Computed values

Compound & Symmetry & Functional & Bulk modulus [GPa] \\
\hline
PbRu2Zr & Fm-3m & r²SCAN & 194 \\